First-principles data

Q: What does rVV10 give for WNbTe₄ [Cm, monoclinic] (remark: without LO-TO splitting)?
A: The highest phonon wavenumber at q = 0 (without LO–TO splitting) is 241 1/cm.

Task: estimate the PET-MAD-S 1.6 (machine-learned potential) result for Au₂CaBaP₂ [P-3m1, trigonal].
Answer: cell volume per atom 23 Å3/atom